Ba2SiSe5 [Cm] was studied in r2SCAN, where its volume equals 31 A^3/atom. Within LDA, Ni5Ga4Al [P4/mmm] (remark: doubtful: it includes the strain energy of another functional's geometry) is found to have a heat of formation of -0.5 eV atom⁻¹. Within r2SCAN, the Cd_{Zn} defect (site 5 of 5) in ordered Mg0.375Zn0.625S0.875Se0.125 [P3m1] (1 in 15) is found to have a calculated widest band gap in the vicinity of the Fermi level of 2.289 eV and a calculated gap between the highest occupied and lowest unoccupied levels of 2.289 eV. Within PBEsol, Ba4MgCuGe4O14 [P-4] is found to have a heat of formation of -2.3 eV atom⁻¹. Au3NbTe4 [P-43m] was studied in DSH, where its calculated widest band gap in the vicinity of the Fermi level equals 1.729 eV and its calculated gap between the highest occupied and lowest unoccupied levels equals 1.729 eV. An isolated sheet of Sn2GeS2Se4 was studied in r2SCAN, where its unit-cell parameter a equals 3.709 Å, its lattice constant b equals 19.28 Å and its thickness t measured between outermost atomic centres equals 3.099 Å. Within HSE06, the neutral C_{i} defect in Mg4Bi3 [I-43d] (28-atom cell) is found to have a mean density of states in a window of roughly ±0.4 eV centred on EF of 0.188 states/eV per atom. Within WC, a (100) slab of ordered Rb0.5Li0.5Cl [P4/nmm] (4.7 Å film) is found to have a conduction band minimum below the vacuum level of 1.6 eV. Within PBEsol, the Zn_{Ga} defect in Sc3GaCN [P-3m1] (1 in 6) is found to have a mean density of states in a window of roughly ±0.4 eV centred on EF of 0.592 states/eV per atom. Within PBEsol, YVN2 [P63/mmc] is found to have a volume of 11 A^3/atom. A (110) slab of Pd2AuZn [Fm-3m] (11.0 Å film) was studied in PBEsol, where its mean density of states in a window of roughly ±0.2 eV centred on EF equals 0.271 states/eV per atom. Hf3ZrP3O [Imma] was studied in r2SCAN, where its mean bond length at the Hf site for 6-fold coordination equals 2.543 Å.